In2Ga3As5 in Imm2
functional: GFN1-xTB (tight binding)
shear modulus (Hill average): 24.08 GPa
Young's modulus (Hill average): 63.66 GPa
Poisson's ratio (Hill average): 0.322
Vickers hardness (empirical estimate): 3.636 GPa
longitudinal speed of sound in a polycrystal: 4.085 km/s
transverse speed of sound in a polycrystal: 2.094 km/s